First-principles data

DD-PBE0 on HSE06 geometries run on zinc-blende silicon carbide, point defect Ag(Si), 3C polytype, charge -2, spin 1/2, about C3v symmetry, nucleus: Si with 4 C at 1.84 to 1.91 Å, 1.84 Å from the atom with the most spin, mean of 3 alike finished: N↑ − N↓ in the atom's Voronoi cell = 0.008 electrons